1. adsorbate-free Mo (110) facet, surface Mo atom (bonded to H and 10 Mo, and to Si of the adsorbate; level with the adsorbate-free surface's top heavy atom; one of 2 alike) beside intact adsorbed SiH2(NEt2)2, coverage 0.65 per nm²: PBEsol ΔSCF on r2SCAN+rVV10 geometries (remark: its lab check passed, but had no case like this; at best metastable, as a reacted form is lower) EB(Mo 3d5/2) (EF = 0, calibrated to one experimental line) 227.55 eV, Mo 3d5/2 relative binding energy (substrate line set to zero) -0.35 eV
2. Ge-Ge bond scission of the Ge model cluster Ge(GeH3)2(OH)-GeH3 by F⁻ in the presence of NH4⁺ in water, 3 further explicit waters, etchant at 1 mol/L, its parts already together, direct path with no adduct: ωB97M-V/SMD//B3LYP-D4 (remark: this method missed its lab check) Gibbs free energy of the reactant complex relative to the separated reactants at 25 °C 24.9 kJ/mol, G(intermediate) − G(separated reactants) at 25 °C (bond broken, new group on the center) 107.9 kJ/mol, ΔG of TS2 vs. separated reactants (H transfer, 25 °C) 130.8 kJ/mol, product-complex free energy at 25 °C, referenced to the free reactants 32.9 kJ/mol
3. bare ZnO(10-10) in the wurtzite structure, band of the antisymmetric Hf-O stretch of O bonded to Hf and three Zn (mixed with the Zn-O stretch of O bonded to Hf and three Zn; one mode per cell) at the reacting site after the step HfCl4 → HfCl3* + Cl*, 1.3 nm² cell: PBEsol (remark: such values missed their lab check in r2SCAN+rVV10; the product may have lower forms; less sure, as it couples to atoms that were held) ω_harm 526 cm^-1
4. Q³ α-cristobalite SiO2(101) surface (4.9 SiOH nm⁻²), band of the O-H stretch of hydrogen-bonded OH bonded to Si (the higher in wavenumber of 2 such; one mode per cell) at the reacting site after the step Al-O-H* + Hf(NMe2)4 → Al-O-Hf(NMe2)3* + HNMe2 (earlier: AlMe3 monomer binds at O-H and loses Me as CH4, then H2O replaces the grafted group's Me with OH, releasing CH4 (twice)), 1.6 nm² cell: r2SCAN+rVV10 (remark: not checked against measurements; the product may have lower forms) out-of-plane IR intensity per cell 200 km/mol
5. reaction Rh(MeCp)(chd)* → Rh(cyclo[CH2CHCHCHCHCH])(MeCp)* + H* on Rh(100), chd: 1,3-cyclohexadiene: harmonic transition-state theory on optB88-vdW//rev-vdW-DF2 (remark: the same calculation in rev-vdW-DF2 missed its lab check on barriers; a bond is so stretched that an adsorbate may be little more than its pieces; a lower path, on which other bonds change too, may exist) lg(k_rev/s⁻¹) at 300 °C, site-normalised, unit coverages -20.4
6. gaseous PMe2(OiPr), name: isopropoxydimethylphosphine: binary-encounter-Bethe (BEB) theory on G0W0 levels//ωB97X-D3(BJ) (remark: not checked against measurements) electron ionization (EI) cross-section peak energy 72 eV
7. hexagonal GaN, complex formed by an In-on-Ga substitution and a Ca-on-Ga substitution, charge +1, spin 1, about Cs symmetry, nucleus: Ca with 5 N at 2.19 to 2.90 Å, part of the defect, 2.26 Å from the atom with the most spin: r2SCAN on HSE06 geometries (remark: the isotropic part lacks core polarization) ⁴³Ca Fermi-contact hyperfine constant -2.26 MHz, anisotropic ⁴³Ca hyperfine constant b (A∥ = a + 2b) 2.57 MHz
8. InGaZnO4 in non-crystalline form, reaction Zn-O + NH3 → Zn-NH2 + H-O of one molecule with one Zn-O bond, at one 1.97 Å bond picked as typical, with the attacked Zn bonded to 5 O, and the leaving O to 1 Ga, 1 Zn and 1 In at angles of 99° and 126° to the bond: r2SCAN+rVV10 (remark: not checked against measurements; a learned potential made the glass; other bonds change too; the search is unsure in glasses with a metal) encounter complex energy relative to the infinitely separated molecule and glass 0.77 eV
9. perovskite-type CaTiO3 in which strontium replaces 1 of the calcium atoms and hafnium replaces 1 of the titanium atoms in 8 formula units, one quasi-random cell, stress-free, space group P1, pseudocubic axes a ≤ b ≤ c: LDA (remark: not checked against measurements; the perovskite cell's tilts and polarity may come from its cation order) average cation–anion–cation bond angle between linked octahedra 153.4 degrees, max(abs(α − 90°), abs(β − 90°), abs(γ − 90°)) 1.1 degrees
10. SrVO3(001)/PbTiO3(001)/SrRuO3(001) stack, listed top to bottom, with both electrodes SrO-terminated and tetragonal P4mm PbTiO3, short-circuited, 17 cation planes thick, ending in TiO2, cubic perovskite SrRuO3 and cubic perovskite SrVO3 strained to fit the film, abrupt single-domain model, polarized away from the top interface, reached by spontaneous reversal from the opposite polarity, at the interface that the polarization points toward: r2SCAN+rVV10 (remark: not checked against measurements; the film reconstructed here) distance along the interface normal from the film's last cations to the 1st electrode layer 1.94 Å, buckling of the interfacial electrode plane 0.26 Å, electrode Bader charge (half nearest the interface) -0.19 e/nm², Bader atomic charge averaged over the film's outermost O atoms -1.29 e, furthest extent of the film's oxygen beyond its last cation layer towards the electrode -0.18 Å
11. the aqueous conversion of [Sn(HPO4)(OH)3(H2O)2]⁻ (octahedral, singlet, ligand bound by 1 phosphoryl O, protonated at phosphoryl O) to [Sn(H2PO4)(OH)4(H2O)]⁻ (octahedral, singlet, ligand bound by 1 phosphoryl O, protonated at phosphoryl O ×2), balanced by liquid water; ligand, in any protonation state: phosphate: ωB97M-V/SMD//B3LYP-D4 with no outer waters (remark: not checked against measurements) ΔG°(25 °C) -1.2 kJ/mol
12. Ge dangling-bond defect of the Ge_2O≡Ge type near the interface of GeO2 on Ge(001), 0.9 Å into the Ge from interface 1, total charge -1, reaction: Ge-H → bare Ge + H in a nearby bond: r2SCAN + harmonic transition-state theory (remark: one path at one site in one model; more than one step, with one saddle converged; a carrier stays in the bands, so the reacting atoms have another charge; only H's modes are counted; no tunnelling; not checked against measurements) KIE (kH/kD) of the forward reaction at 125 °C 2.0, KIE (kH/kD) of the forward reaction at 400 °C 1.7, kr,H/kr,D at 125 °C 1.5, kr,H/kr,D at 400 °C 1.4
13. [Ba(H2PO4)(H2O)8]+ in aqueous media, capped square antiprismatic, singlet, ligand bound by 1 phosphoryl O, protonated at phosphoryl O ×2; ligand, in any protonation state: phosphate: ωB97M-V/SMD//B3LYP-D4 with no outer waters partial charge on Ba from IAO population analysis 1.82 e, intrinsic atomic orbital (IAO) charge of the H2PO4 ligand -0.85 e, average intrinsic atomic orbital (IAO) charge per coordinated water molecule 0.00 e, max q_IAO(H) 0.433 e
14. HI(ads) → H(ads) + I(ads) on Al/Rh-terminated RhAl(110) with a preadsorbed I coverage of 4.9 nm⁻², 1.01 nm² cell: RPBE//rev-vdW-DF2 (remark: a lower path, on which other bonds change too, may exist; it binds differently on the clean surface; the clean surface's value is doubtful) ΔETS relative to the clean surface (gas-phase reference for both) 0.90 eV
15. WC (P-6m2), dissolved Pt, rich limits set by the pure elements or spontaneous vacancies, ignoring other compounds: RPBE on r2SCAN geometries (remark: the same calculation in r2SCAN missed its lab check) equilibrium activation energy Q for diffusion via W vacancies in the W-rich limit, measured from its lowest-energy site 9.12 eV, equilibrium activation energy Q for diffusion via W vacancies in the C-rich limit, measured from its lowest-energy site 8.72 eV
16. dissociation of adsorbed Ni(CH2CHCH2)2 into adsorbed Ni(CH2CHCH2) and CH2CHCH2 on the Ni/Si-terminated NiSi(111) surface bearing 2.6 N(CH3)2 per nm², 1.16 nm² cell: harmonic transition-state theory on optB88-vdW//rev-vdW-DF2 (remark: the same calculation in rev-vdW-DF2 missed its lab check on clean surfaces' barriers; the layer rearranges into a higher form than its reference, and a lower one may exist; any barrier to entering the layer is left out; no saddle was found on the path; may be too fast, as any rise to the separated fragments isn't counted) common logarithm of the reaction probability per surface collision from the gas phase at 300 °C, layer blocking not included 0.0
17. ζ-Nb2O5, N interstitial: DD-RSH-CAM (remark: a lower state may be missing; this method missed its lab check) trap level Et − Ev (1-/0) 3.71 eV, trap depth Ec − Et (1-/0) 1.11 eV, trap level Et − Ev (3-/1-) 4.45 eV, trap depth Ec − Et (3-/1-) 0.37 eV
18. am-Ga2O3, O atom (bonded to 3 Ga; 2.75 Å from the defect) at an O vacancy (charge +2; the missing O was bonded to 2 Ga; nearest metals Ga at 2.5 Å, Ga at 2.9 Å, Ga at 3.2 Å, Ga at 3.4 Å and Ga at 3.6 Å): HSE06 on r2SCAN geometries (remark: such values missed their lab check; a learned potential made the glass; includes a lasting rearrangement of the glass) ¹⁷O quadrupolar coupling constant C_Q 6.92 MHz
19. non-crystalline In–Ga–Zn oxide with [In]:[Ga]:[Zn] = 2:1:1, O atom (neighbours Ga at 1.89 Å (which has 5 O), Zn at 2.10 Å (5 O), In at 2.16 Å (5 O), In at 2.37 Å (6 O)), defect-free, quenched sample 5, 1 eV broadening, energy scale calibrated to ZnO's measured peak: LAK with a full core hole on r2SCAN geometries (remark: not checked against measurements; a learned potential made the glass) maximum cross-section σ_max of the 1st of 3 O K-edge absorption peaks 0.87 Mb, O K-edge XAS peak cross-section (peak 2 of 3) 0.80 Mb, photoabsorption cross-section σ at the 3rd of 3 O K-edge peaks 0.73 Mb
20. interstitial-type O defect near the boundary of non-crystalline Hf0.5Zr0.5O2 on non-crystalline SiO2, 5.8 Å into the amorphous Hf0.5Zr0.5O2 from interface 2, bonded to 2 O at charge +2, bonded to 1 Hf + 2 Zr at charge -2: TASK (remark: one site in one model; the glass itself may hold the carrier; its depth differs with its charge; the same calculation in HSE06 missed its lab check) trap energy ET − EV for the +2/0 transition, with respect to the a-Hf0.5Zr0.5O2 valence band 0.56 eV
21. loss of CH3CH(CH2)CH3 from Al(CH3CH(CH2)CH3)2(EtCp)* to give Al(CH3CH(CH2)CH3)(EtCp)* and CH3CH(CH2)CH3* on the Al termination of Ni2Al3(10-11): harmonic transition-state theory on rev-vdW-DF2 (remark: this method missed its lab check on barriers; an adsorbate's ring lies on the surface, and has nearly left its metal; the barrier may be too low, as DFT didn't follow the whole path) log₁₀ of the forward rate constant kf (s⁻¹) at 200 °C 5.9, log₁₀ of the forward rate constant kf (s⁻¹) at 300 °C 7.0, log₁₀ of the forward rate constant kf (s⁻¹) at 400 °C 7.8, lg(k_rev/s⁻¹) at 300 °C, site-normalised, unit coverages 2.1
22. m-HfO2, complex formed by a S-on-O substitution and a S-on-O substitution, charge +1, spin 1/2, on the O site with 3 Hf at a mean 2.08 Å and the O site with 3 Hf at a mean 2.08 Å, about C1 symmetry, nucleus: S with 3 Hf at 2.42 to 2.60 Å, 1 S at 2.54 Å and 4 O at 2.60 to 2.78 Å, part of the defect and with the most spin: PBEsol on HSE06 geometries (remark: this charge is never the stable one) e²Qq/h of ³³S -22.2 MHz, Voronoi atomic spin population ρ 0.425 electrons
23. N at the Σ = 9 (114)[1-10] symmetric tilt grain boundary in bcc W, 1.17 solute atoms per nm²: PBEsol (remark: the same calculation in r2SCAN missed its lab check) segregation energy at the most favorable segregation site, referenced to the lowest-energy bulk W site (negative means segregation is favorable) -2.53 eV
24. non-crystalline In–Ga–Zn oxide with [In]:[Ga]:[Zn] = 1:4:1, O atom (bonded to 1 In, 1 Ga and 1 Zn at 1.79 to 2.26 Å), defect-free, quenched sample 5: r²SCAN (remark: such values missed their lab check; a learned potential made the glass) ¹⁷O quadrupolar coupling constant C_Q 5.49 MHz, η (EFG) 0.46
25. bare InP (110) substrate, Cl atom (bonded to In of the surface) of reacted SiCl4 (split into Cl3Si (on P) and Cl (on In)), coverage 0.68 per nm²: r2SCAN ΔSCF on r2SCAN+rVV10 geometries (remark: not checked against measurements; other products may be lower) ΔBE(Cl 2p3/2) vs. Cl bonded to Si in SiCl4(g) -4.16 eV, Cl 2p3/2 CLS in the initial-state approximation, relative to Cl bonded to Si in isolated SiCl4 molecules -2.02 eV, final-state relaxation contribution to the Cl 2p3/2 chemical shift from chlorine bonded to silicon in the free SiCl4 molecule -2.14 eV
26. wurtzite AlN (P63mc), complex formed by the H interstitial and a Be-on-Al substitution, charge 0, C3v symmetry: r²SCAN H-N bond distance at the defect site 1.013 Å, H...N separation between the hydrogen of the defect and the closest acceptor it points towards 2.45 Å, ⟨d(Be–N)⟩ over 3 N neighbors of the defect Be 1.721 Å, total spin magnetic moment 0 Bohr magnetons
27. zircon-type HfSiO4, Bi-on-Hf substitution, charge -1: r²SCAN (remark: such values missed their lab check) initial-state O 1s core-level binding-energy shift relative to the perfect crystal, averaged over 4 atoms 2.3 Å from the defect center -0.68 eV, initial-state O 1s core-level binding-energy shift relative to the perfect crystal, averaged over 4 atoms 2.4 Å from the defect center -0.57 eV
28. O vacancy near the interface of HfO2/SiO2 on Si(001) (model 2), 2.0 Å into the amorphous HfO2 from interface 3, the second interface of SiO2 with HfO2, at a site bonded to 3 Hf: HISS (remark: one site in one model; one charge is only metastable; the glass itself may hold the carrier; the defect moves or rebonds away from this site; a lower structure may be missing; the same calculation in HSE06 missed its lab check) Fermi energy relative to the Si VBM at which charge states +2 and 0 are equally stable 2.03 eV
29. bare Co(0001), reaction W(CO)6 → W(CO)5* + CO* (dissociative adsorption), 0.84 nm² cell: transition-state theory on RPBE//r2SCAN+rVV10 (remark: r2SCAN+rVV10 missed its lab check on barriers; a barrierless path may exist; a higher saddle may lie on the way) common logarithm of the rate constant in s⁻¹ for the adsorbed reactant to cross the barrier at 100 °C -5.3, common logarithm of the rate constant in s⁻¹ for the adsorbed reactant to cross the barrier at 200 °C -1.2, common logarithm of the rate constant in s⁻¹ for the adsorbed reactant to cross the barrier at 300 °C 1.4
30. HF2⁻/NH4⁺ etching of the Ge-H bond of the Ge(GeH3)3-H cluster (model for Ge) in water, 3 further explicit waters, etchant at 1 mol/L, its parts already together, direct path with no adduct: B3LYP-D4/C-PCM (remark: this method missed its lab check; ωB97M-V's barriers for Ge and SiGe are far above those from measured etch rates) ΔG(lower → upper point) at T = 25 °C using the barrier-determining pair from ωB97M-V 133.2 kJ/mol
31. uncovered (110) surface of TiO2 with the rutile structure, ordered monolayer of the phosphonic acid C18H39O3P (R-PO(OH)2 → RPO3H* + H*, R = octadecyl, H* on a surface anion): rev-vdW-DF2 (remark: not checked against measurements; sensitive to the slab's thickness; a small difference, which magnifies errors; at one density or more, protons moved, so the layer isn't quite the equation's product) differential reaction energy per molecule from 2.61 to 3.49 molecules/nm² (negative = favorable) -3.4 eV
32. Si3N4 (amorphous, surface NH2: 4.3 nm⁻², surface NH: 4.3 nm⁻²), etch step (*N)2(*NH)Si(NH2) + HF(g) + NH3(g) → (*N)2SiF(NH2)···*NH2 + NH3(g) (HF adding across the Si-N back bond (to *NH), with NH3 as the proton's relay), at the Si that starts bonded to N at 1.71, N at 1.71, N at 1.81 and N at 1.85 Å, 1.16 nm² cell: HSE06-D3(BJ)//r2SCAN+rVV10 (remark: r2SCAN+rVV10 missed its lab check on barriers; a higher saddle may lie on the way; a lower path may exist; its edge-sharing tetrahedra may be unusually reactive; one patch of a glass that a learned potential made; one site of one small amorphous model; other bonds change too; the saddle covers only a later part of the step; the surface is metastable, as it has a lower form) activation energy Ea with respect to the adsorbed reactant state 0.96 eV, transition-state energy minus the sum of the isolated reactant energies -0.56 eV